First-principles data

Compound	Symmetry	Case	experimental value	Theory	Remark	Result
ordered Na0.5Li0.5AgCl2	Pmm2	Pb_Li, 1 in 4	-	r²SCAN	-	substitution energy 3.30 eV
NbBiCl	P3m1	freestanding sheet, 3 layers	-	rev-vdW-DF2	-	mean distance to the nearest neighbour 2.708 Å; height between the outermost atoms 19.50 Å; mean spacing of the layers 7.691 Å
CdBiS2Br	C2/m	(100) slab, 13.2 Å film	-	HSE03	-	calculated band gap 1.35 eV
Nb4AlTe8	F-43m	(001) slab, 11.2 Å film	-	revPBE	doubtful: it includes the strain energy of another functional's geometry	surface energy 0.19 J/m2
NbW3S4Se4	P3m1	P_Se (site 2 of 4), 25% P	-	SCAN	doubtful: the average over energy may be far from the value at the Fermi level itself, and can even change the other way	density of states within about 0.4 eV of the Fermi level 0.191 states/eV per atom
Ag2In5	C2/m	-	-	GGA-PBEsol	-	volume 22.2 Å³/atom
SnSi2Ge3	I-4m2	(100) slab, 6.1 Å film, hydrogen-capped	-	GGA-PBE	-	surface energy relative to the bulk and H2 molecules 0.155 J/m²
ordered Hf0.75Zr0.25S2	C2/m	Br_S (site 1 of 4), 12.5% Br	-	TASK	doubtful	net spin moment of the cell 0.485 μB; largest spin moment on one atom 0.161 μB
wurtzite MgO	P63mc	(11-20) surface, 9.9 Å film	MgO (phase not stated): surface energy = 1.2 J/m² (single crystal, effective cleavage initiation energy, approximate mean, precracked and tested at 77 K, double-cantilever beam cleavage)	PET-OMAD-S (machine-learned potential)	-	surface energy 1.47 J/m2
MgInAlO4	R3m	(11-20) slab, 8.2 Å film	-	GGA-PBEsol	-	ionization energy 5.77 eV
Si4GeC3	P-43m	-	-	GGA-PBE	-	transverse speed of sound in a polycrystal 5.484 km/s; elastic Debye temperature 769.1 K
ordered InAs0.25Sb0.75	R3m	neutral v_Sb (site 3 of 3), 32-atom cell, from the pure elements	-	GGA-PBE	-	formation energy 2.01 eV